DFT results

| compound | functional | shortest bond from adsorbate C to surface Ir [Å] | longest C-C bond length within the adsorbate [Å] |
|---|---|---|---|
| cyclo[CCHCHCHCHCH] adsorbed on Ir(111) | rev-vdW-DF2 | 2.00 | 1.48 |